First-principles data

## tetragonal Mg$_{5}$AgZn$_{4}$ [P4/mmm]
r2SCAN results
heat of formation: -0.10 eV per atom

## Y2Ni3PdP4 [P-4m2]
r2SCAN results
heat of formation: -1.04 eV per atom